{"compound": "InGaZnO₄ (amorphous, bare surface)", "system": "surface Zn atom (bonded to 3 O, and to Cl of the adsorbate; 1.7 Å below the adsorbate-free surface's top heavy atom) beside intact adsorbed SiMe3Cl, surface concentration Γ = 0.86 nm⁻²", "method": "r²SCAN ΔSCF on r²SCAN+rVV10 geometries", "remark": "its lab check passed, but had no case like this; one small patch, and a learned potential made the glass; its calibration, in a metal, may not carry over; at best metastable, as a reacted form is lower", "Zn 2p3/2 BE (vs. E_vac of the adsorbate-free surface, one-point calibration to experiment) [eV]": 1027.66}
{"compound": "hydroxylated wz-ZnO(0001) (5.6 μ-OH nm⁻²)", "system": "surface Zn atom (bonded to 4 O, and to N of the adsorbate; 0.7 Å below the adsorbate-free surface's top heavy atom) beside the adsorbed product of the step O-H* + Sn(NMe2)4 → O-Sn(NMe2)3* + HNMe2, surface concentration Γ = 0.92 nm⁻²", "method": "r²SCAN ΔSCF on r²SCAN+rVV10 geometries", "remark": "its lab check passed, but had no case like this; the slab has an unscreened polarization field; the slab's own field lowers the top's lines by roughly 0.2 eV against the substrate's; its calibration, in a metal, may not carry over; the product may have lower forms", "Zn 2p3/2 BE (vs. E_vac of the adsorbate-free surface, one-point calibration to experiment) [eV]": 1024.16}